{"formula": "TaW4Mo4", "case": "(100)-oriented slab, about 10 Å thick (on the ordered crystal's own axes), with Ti for the outermost Mo", "xc": "HSE", "density of states within about 0.2 eV of the Fermi energy [states/eV per atom]": 0.652}
{"formula": "TaNb2Fe8Al", "sg": "P3m1", "case": "Cu substituting for Fe (site 2 of 4), 1 in 24", "xc": "r²SCAN", "unit-cell edge length a [angstrom]": 4.830, "c lattice constant [angstrom]": 7.888, "mean dopant–neighbour distance over the 12 closest atoms [angstrom]": 2.635, "ΔV/V (per-atom volumes) [%]": -0.273}